DFT results

HSE06 hybrid DFT run on O atom replacing the N of an N dangling bond backed by two Si, near the Si3N4 interface on polar Al0.25Ga0.75N faces, 1.8 Å into amorphous Si3N4 from interface 2 (N face, (000-1), of Al0.25Ga0.75N) (remark: one site in one model; shallow levels aren't counted; the defect moves or rebonds away from this site) finished: equilibrium trap charge state with the Fermi level at E_v of Al0.25Ga0.75N = 0.00 e, q(E_F = E_CBM), Al0.25Ga0.75N = -2 e